First-principles data

According to transition-state theory on rev-vdW-DF2//r2SCAN+rVV10, the reaction RuH(PhEt)* + H2 → RuH(H2)* + PhEt on Si(100)-(2×1), with one H on each dimer atom, carrying the product of Ru(PhEt)(Et-chd) → Ru(PhEt)* + Et-chd (1.18 nm² cell, gas at 10 Pa) (remark: not checked against measurements; a lower path may exist; the adsorbed product is no minimum; the precursor's own reaction is doubtful; the products lie above the transition state) has a log10 of the net rate per site in s⁻¹, ignoring competing reactions (150 °C) of -12.4, a log10 of the net rate per site in s⁻¹, ignoring competing reactions (250 °C) of -8.5, a log10 of the net rate per site in s⁻¹, ignoring competing reactions (350 °C) of -6.0 and a log10 of the net rate per site in s⁻¹, ignoring competing reactions (450 °C) of -4.4.

According to transition-state theory on rev-vdW-DF2//r2SCAN+rVV10, the reaction Mo(NMe2)3* + H2 → MoH(NMe2)2* + HNMe2 on amorphous MoO3 with 4.1 OH per nm² (a model of molybdenum's native oxide), carrying the product of O-H* + Mo(NMe2)4 → O-Mo(NMe2)3* + HNMe2 (1.46 nm² cell, gas at 10 Pa) (remark: not checked against measurements; a spin crossing wasn't calculated; its electronic state is in doubt; one patch of a glass that a learned potential made; the precursor's own reaction is doubtful) has a log10 of the reverse rate constant in s⁻¹ (250 °C) of 5.1 and a log10 of the reaction probability per collision (250 °C) of -11.9.

According to transition-state theory on r2SCAN+rVV10, the reaction MeSO3H → CH3O3S* + H* (by C-H scission; MeSO3H = methanesulfonic acid) on clean ruthenium (0001) surface (1.01 nm² cell, gas at 10 Pa) (remark: this method missed its lab check on sticking probabilities; a lower, reacted state exists; assumes that the H is carried off; with estimated vibrations) has a log10 of the net rate per site in s⁻¹, ignoring competing reactions (150 °C) of 4.4, a log10 of the net rate per site in s⁻¹, ignoring competing reactions (250 °C) of 4.4, a log10 of the net rate per site in s⁻¹, ignoring competing reactions (350 °C) of 4.3 and a log10 of the net rate per site in s⁻¹, ignoring competing reactions (450 °C) of 4.0.

According to transition-state theory on r2SCAN+rVV10, dicarbonyl(cyclopentadienyl)cobalt adsorbed on a full inhibitor layer of aniline (bound by aniline → C6H6N* + ½ H2; 2.0 per nm²) on clean cobalt (0001) surface (1.47 nm² cell, gas at 10 Pa) (remark: not checked against measurements; the inhibitors move aside, over an unknown barrier; with estimated vibrations) has a log10 of the equilibrium fractional coverage by the intact molecule, ignoring reactions (250 °C) of -6.4.

According to transition-state theory on HSE06-D3(BJ)//r2SCAN+rVV10, (tert-butylimido)tris(dimethylamido)tantalum adsorbed on a full inhibitor layer of (dimethylamino)trimethylsilane (bound by SiMe3(NMe2) + H* → SiC3H9* + C2H7N; 2.8 per nm²), less one molecule per cell, on a-SiO2 slab with 4.1 surface OH per nm² (1.45 nm² cell) (remark: not checked against measurements; one patch of a glass that a learned potential made; the slab has a lower form; with estimated vibrations) has a log10 of the rate constant of molecular desorption in s⁻¹ (150 °C) of 10.5 and a log10 of the rate constant of molecular desorption in s⁻¹ (250 °C) of 12.3.

At the r2SCAN+rVV10 level, the reaction MoO2Br* + H2 → MoHO2* + HBr on disordered RuO2 layer on Ru(0001), with 3.8 OH per nm² (a model of ruthenium's native oxide), carrying the product of O-H* + MoO2Br2 → O-MoO2Br* + HBr (1.57 nm² cell) (remark: one patch of a glass that a learned potential made) shows a H-Br distance at the transition state (a bond that the reaction forms) of 1.73 Å, a Mo-H distance at the transition state (a bond that the reaction forms) of 1.86 Å, a H-H distance at the transition state (a bond that the reaction breaks) of 0.96 Å, a Mo-Br distance at the transition state (a bond that the reaction breaks) of 3.47 Å, a lower bound on the transition state's imaginary frequency of 195 cm-1 and a zero-point correction to the transition-state energy (relative to the separated reactants) of 0.10 eV.

At the r2SCAN+rVV10 level, the reaction Hf(NEtMe)4 → C12H31HfN4* + H* (by C-H scission; Hf(NEtMe)4 = tetrakis(ethylmethylamido)hafnium) at a full inhibitor layer of butanethiol (bound by BuSH → C4H9S* + ½ H2; 6.1 per nm²), less one molecule per cell, on clean tungsten (110) surface (1.48 nm² cell) (remark: the reference layer relaxed to a lower form) shows a reacting C-H distance at the transition state of 1.71 Å, a reacting H-W distance at the transition state of 2.15 Å and a reacting C-W distance at the transition state of 2.65 Å.

At the transition-state theory on ωB97M-V//r2SCAN+rVV10 level, HfCl4 adsorbed on a full inhibitor layer of butylphosphonic acid (bound by BuPO3H2 + OH* → PC4H10O3* + H2O; 1.4 per nm²), less one molecule per cell, on W native oxide, modeled as a-WO3 with 4.1 OH/nm² (1.46 nm² cell) (remark: not checked against measurements; one patch of a glass that a learned potential made; with estimated vibrations) shows a Arrhenius activation energy of molecular desorption (250 °C) of 1.22 eV, a log10 of the rate constant of molecular desorption in s⁻¹ (150 °C) of 2.7, a log10 of the rate constant of molecular desorption in s⁻¹ (250 °C) of 5.5 and a log10 of the rate constant of molecular desorption in s⁻¹ (350 °C) of 7.4.

According to transition-state theory on HSE06-D3(BJ)//r2SCAN+rVV10, the reaction O-H* + Ru(C6H6)(chd) → O-Ru(C6H6)(chd·H)* (Ru(C6H6)(chd) = (benzene)(1,3-cyclohexadiene)ruthenium) on hydroxylated monoclinic ZrO2(-111) facet bearing 4.5 bridging OH groups per square nanometer (1.33 nm² cell, gas at 10 Pa) (remark: r2SCAN+rVV10 missed its lab check on sticking probabilities; a lower path may exist; the saddle may be that of another motion; with estimated vibrations) has a Arrhenius activation energy of the reaction from the adsorbed state (250 °C) of 1.26 eV, a log10 of the rate constant of the reaction from the adsorbed state in s⁻¹ (250 °C) of -0.1, a log10 of the reverse rate constant in s⁻¹ (250 °C) of 10.9 and a log10 of the forward rate per site in s⁻¹, ignoring the reverse reaction (250 °C) of -3.6.

At the optB88-vdW//r2SCAN+rVV10 level, the reaction C8H11O2Si* + H* → C6H6 + C2H6O2Si* at a full inhibitor layer of trimethoxy(phenyl)silane (bound by SiPh(OMe)3 + H* → SiC8H11O2* + CH4O; 1.8 per nm²) on a-Al2O3 slab with 7.2 surface OH per nm² (1.11 nm² cell) (remark: r2SCAN+rVV10 missed its lab check on layers' densities and losses; one patch of a glass that a learned potential made; the slab has a lower form) shows an activation barrier of 1.33 eV and a reaction energy (to the separated products) of 1.47 eV.

At the transition-state theory on r2SCAN+rVV10 level, the reaction [C3H3N2]* + Ru(tmm)(CO)3 → [C3H3N2]Ru(tmm)(CO)2* + CO (Ru(tmm)(CO)3 = tricarbonyl(trimethylenemethane)ruthenium) at a full inhibitor layer of imidazole (bound by imidazole → C3H3N2* + ½ H2; 6.1 per nm²), less one molecule per cell, on clean copper (111) surface (1.48 nm² cell, gas at 10 Pa) (remark: not checked against measurements; the separated products may be too high; with estimated vibrations) shows a Arrhenius activation energy of desorption of the gaseous product (250 °C) of 1.09 eV, a log10 of the prefactor of desorption of the gaseous product in s⁻¹ (250 °C) of 14.5 and a log10 of the rate constant of desorption of the gaseous product in s⁻¹ (250 °C) of 4.0.

At the transition-state theory on HSE06-D3(BJ)//r2SCAN+rVV10 level, the reaction [C4H10O3Si]H* + Hf(NMe2)4 → [C4H10O3Si]Hf(NMe2)3* + HNMe2 (Hf(NMe2)4 = tetrakis(dimethylamido)hafnium) at a full inhibitor layer of butyltrihydroxysilane (bound by Si(nBu)(OH)3 + OH* → SiC4H11O3* + H2O; 4.2 per nm²) on a-HfO2 slab with 6.7 surface OH per nm² (1.19 nm² cell, gas at 10 Pa) (remark: not checked against measurements; one patch of a glass that a learned potential made; the reference layer relaxed to a lower form; with estimated vibrations) shows a log10 of the net rate per site in s⁻¹, ignoring competing reactions (150 °C) of -2.5, a log10 of the net rate per site in s⁻¹, ignoring competing reactions (250 °C) of -3.2 and a log10 of the net rate per site in s⁻¹, ignoring competing reactions (350 °C) of -3.6.